First-principles data

Formula; Symmetry; System; Theory; Remark; Result
rutile SnO2; P4_2/mnm; substitutional Ba on the Sn site (Ba_Sn), in the growth that favours it most, with chemical potentials relative to the elements of -5.59 eV for Ba and -3.41 eV for Sn; r²SCAN with HSE06 band edges; not checked against measurements; "ΔEf(q = +2) with the Fermi energy at the VBM 6.13 eV; ΔEf(q = +1) with the Fermi energy at the VBM 7.00 eV; ΔEf(q = 0) with the Fermi energy at the VBM 7.41 eV; ΔEf(q = -1) with the Fermi energy at the VBM 8.45 eV; ΔEf(q = -2) with the Fermi energy at the VBM 10.41 eV; defect formation energy at mid-gap 7.02 eV"
ligand-dissociation step W(cyclo[CCHCHCHCH])* ⟶ W* + cyclo[CCHCHCHCH]* at the W(110) surface; -; -; optB88-vdW//rev-vdW-DF2; "the same calculation in rev-vdW-DF2 missed its lab check; no saddle, and the path may rise further"; energy barrier of the proposed pathway from the adsorbed reactant 0.44 eV